Simulation summary

r2SCAN meta-GGA predicts that charge-compensated Y/Sc co-doped polar orthorhombic ZrO2 (Pca2_1) with Y on 3.12% and Sc on 3.12% of cation sites and vacancies on 1.56% of O sites (stress-free, one quasi-random Zr30YScO63 cell) has a mean static permittivity (at fixed strain) of 25.6, a static permittivity along the long axis a (at fixed strain) of 21.6, a static permittivity along b (at fixed strain) of 27.2 and a static permittivity along the polar axis c (at fixed strain) of 28.0.
r2SCAN meta-GGA predicts that Hf0.5Zr0.5O2:Be (3.12 cat%) in the monoclinic P21/c phase with compensating V_O on 1.56% of sites (clamped to the polar phase's (111) plane at +2% biaxial strain, in its own lowest orientation, one quasi-random Zr16Hf15BeO63 cell) (remark: not checked against measurements) has a mean static permittivity (at fixed strain) of 20.0, a static permittivity normal to the film (at fixed strain, with its long axis at about 55° to the film's normal, its twofold axis at about 55° to the film's normal and the normal within its obtuse angle) of 20.2, a mean optical permittivity of 4.77, a lowest principal static permittivity (at fixed strain) of 17.4, a middle principal static permittivity (at fixed strain) of 20.7 and a highest principal static permittivity (at fixed strain) of 22.0.
DFT-LDA predicts that ZrO2:Sr (3.12 cat%) in the monoclinic P21/c phase with compensating V_O on 1.56% of sites (clamped to the polar phase's (111) plane at +3% biaxial strain, in its own lowest orientation, one quasi-random Zr31SrO63 cell) (remark: not checked against measurements) has a mean static permittivity (at fixed strain) of 20.9, a static permittivity normal to the film (at fixed strain, with its long axis at about 55° to the film's normal, its twofold axis at about 55° to the film's normal and the normal within its obtuse angle) of 21.2, a mean optical permittivity of 5.37, a lowest principal static permittivity (at fixed strain) of 17.4, a middle principal static permittivity (at fixed strain) of 22.0 and a highest principal static permittivity (at fixed strain) of 23.2.
r2SCAN+rVV10 predicts that tetragonal (P42/nmc) HfO2 with Si on 6.25% of the cation sites (clamped to the polar phase's (111) plane at +1% biaxial strain, in its own lowest orientation, one quasi-random Hf30Si2O64 cell) (remark: this method missed its lab check; the tetragonal cell is distorted, and is tetragonal only on average) has a mean static permittivity (at fixed strain) of 33.2, a static permittivity normal to the film (at fixed strain, with its fourfold axis at about 55° to the film's normal) of 44.4, a lowest principal static permittivity (at fixed strain) of 20.3, a middle principal static permittivity (at fixed strain) of 30.9 and a highest principal static permittivity (at fixed strain) of 48.4.